Calculated properties

When AsAl2BN4 (space group Pm) (+1.5% isotropic strain within the (001) plane) is calculated with PBE, the volume is 10.0 Å³ per atom.